Task: estimate the r2SCAN+rVV10 result for orthorhombic AlH₂Cl₃ (Cmcm, No. 63).
Answer: hole mass (along b) 1.8 m_e, hole mass (along c) 5.9 m_e and hole mass (along a) 12 m_e

Task: estimate the r2SCAN result for orthorhombic YInTe₂ (Amm2, No. 38).
Answer: r2SCAN gap without the coupling 0.14 eV

Q: What does r2SCAN+rVV10 give for Rb7K5O6 (Amm2)?
A: The formation energy is -1.08 eV/atom.

Task: estimate the r2SCAN+U shifted to the HSE06 gap result for Y2W2O7 (C2/m).
Answer: refractive index at 589 nm (perpendicular to the bc plane) 2.05, refractive index at 589 nm (along b) 2.17 and refractive index at 589 nm (along c) 2.34

Task: estimate the r2SCAN+rVV10 result for monoclinic LiSrAcS₃ (P2₁/m, No. 11).
Answer: theoretical least direct gap 2.27 eV and theoretical band gap with spin-orbit coupling 2.22 eV

Q: What does r2SCAN give for monoclinic Y₂O₂(SO₄) (C2/c, No. 15)?
A: The distance to the next valence band is 0.00 eV.

Q: What does r2SCAN give for tetragonal HfTaSi (I4/mmm, No. 139)?
A: The elastic constant (C11) is 219 GPa, the elastic constant (C12) is 190 GPa, the elastic constant (C13) is 95.5 GPa, the elastic constant (C33) is 359 GPa, the elastic constant (C44) is 94.9 GPa and the elastic constant (C66) is 170 GPa.

Q: What does r2SCAN+rVV10 give for monoclinic Rb₂ReCl₄F₂ (C2/m, No. 12)?
A: The formation energy is -2.01 eV/atom.

Task: estimate the r2SCAN result for TiCuAgZn (F-43m).
Answer: wavelength (dip in reflectance) 410 nm and reflectance (dip in reflectance) 35 %

Q: What does r2SCAN+U+rVV10 give for monoclinic Mn₂VO₉ (P2₁, No. 4)?
A: The energy above hull is 409 meV/atom and the density is 3.11 g/cm³.

Task: estimate the r2SCAN+rVV10 result for monoclinic 1T'-WTe₂.
Answer: mean Bader basin volume (W) 16.0 Å³ and mean Bader basin volume (Te) 31.5 Å³

Q: What does r2SCAN give for rhombohedral Sc₄Pt₃Zn (R3̄m, No. 166)?
A: The absorption of a small sphere in water (400 to 700 nm) is 28 μm²/μm³ and the absorption of a small sphere in water (700 to 1350 nm) is 6.2 μm²/μm³.

Q: What does r2SCAN give for orthorhombic Tl₂Ba₂CuO₆ (Cmce, No. 64)?
A: The nearest neighbours (Cu–O) is 1.94 Å, the nearest neighbours (Tl–O) is 2.00 Å and the nearest neighbours (Ba–O) is 2.71 Å.

Q: What does r2SCAN+rVV10 give for monoclinic FeTiTe₃ (P2₁/m, No. 11)?
A: The largest spin moment within a sphere is 3.08 μB.

Q: What does HSE06 give for trigonal LaSiBO₅ (P3₁, No. 144)?
A: The theoretical band gap is 7.18 eV.

Q: What does r2SCAN+rVV10 shifted to the HSE06 gap give for rhombohedral Sr₃Ca₃SnS₈ (R3̄m, No. 166)?
A: The refractive index at long wavelengths is 2.16, the electronic permittivity is 4.67, the refractive index at 589 nm is 2.32, the birefringence at long wavelengths is 0.005, the birefringence at 589 nm is 0.014 and the onset of direct absorption at 1 per μm is 2.18 eV.

Task: estimate the r2SCAN+U result for monoclinic Li₄TaVO₆ (C2, No. 5).
Answer: quadrupole coupling size (V) 9.63 MHz and highest NQR line (V) 2.06 MHz

Task: estimate the r2SCAN result for orthorhombic Pd₂GeAs (Pmc2₁, No. 26).
Answer: formation energy -0.35 eV/atom

Q: What does r2SCAN+rVV10 give for rhombohedral CaPb₂As₂ (R3̄m, No. 166)?
A: The band centre from the Fermi level (filled shells, As 4p) is -2.95 eV.

Task: estimate the r2SCAN+rVV10 result for triclinic C₉H₉N₃O₄ (P1̄, No. 2).
Answer: bulk modulus 16 GPa

Task: estimate the r2SCAN result for ScAu4Al3 (R-3m).
Answer: states at Fermi level with spin-orbit coupling 0.36 per eV per atom

Task: estimate the r2SCAN result for hexagonal MgPtGa (P6₃/mmc, No. 194).
Answer: volume 16.2 Å³/atom

Q: What does r2SCAN give for YbMo6S8 (R-3)?
A: The permittivity at 633 nm (ε1) is 22 and the permittivity at 633 nm (ε2) is 9.1.

Task: estimate the r2SCAN result for 99Ru Mössbauer spectroscopy of cubic NbCrRuZn (F4̄3m, No. 216).
Answer: isomer shift against Ru metal (Ru) -0.20 mm/s and quadrupole coupling (Ru) 0.00 mm/s